First-principles data

Crystal	Space group	System	Functional	Remark	Result
tetragonal La3Fe2O3P2	I4/mmm	+1.5% shear strain between [100] and [001]	DFT (PBEsol)	-	DOS within ~0.2 eV of EF 0.380 states/eV per atom; E_strained − E_unstrained 0.628 meV atom⁻¹; shear component of the stress tensor 0.926 GPa
tetragonal Ta2Ge	I4/mmm	-	MS-B86bl	-	DOS within ~0.2 eV of EF 0.468 states/eV per atom; Fermi velocity averaged over the Fermi surface 5.447 10⁵ m/s
MnPt2Al	Cmmm	+3% biaxial strain in the (010) plane	DFT (PBEsol)	not the ground state	DOS within ~0.2 eV of EF 0.523 states/eV per atom; Fermi velocity averaged over the Fermi surface 4.386 10⁵ m/s; spin polarization near the Fermi level -8.09 %; max. atomic spin moment ms 3.715 Bohr magnetons; μ_orb of the most magnetic element 0.039 Bohr magnetons; E_strained − E_unstrained 15.19 meV atom⁻¹
monoclinic Ga3BP2Sb2	Cm	+3% shear strain between [100] and [010]	SG4	-	DOS within ~0.2 eV of EF 0.064 states/eV per atom
tetragonal La2FeIr4Si3	P-4m2	-	mBEEF	not the ground state	DOS within ~0.2 eV of EF 0.515 states/eV per atom; spin polarization near the Fermi level -15.71 %; max. atomic spin moment ms 2.718 Bohr magnetons
orthorhombic Hf2Ti2N	Cmmm	-	SG4	-	DOS within ~0.2 eV of EF 0.700 states/eV per atom; shear modulus (VRH average) 42.84 GPa; modulus of elasticity (Hill average) 117.4 GPa; Poisson's ratio (Voigt–Reuss–Hill average) 0.370; longitudinal sound velocity vl (polycrystalline) 4.663 km s⁻¹; aggregate shear-wave velocity VS 2.116 km s⁻¹
orthorhombic LaScPtPdZn4	Amm2	-	DFT-LDA	-	DOS within ~0.2 eV of EF 0.603 states/eV per atom
tetragonal Ga4N2AsSb	P-4m2	-	hybrid DFT (HSE06)	-	DOS within ~0.2 eV of EF 0.133 states/eV per atom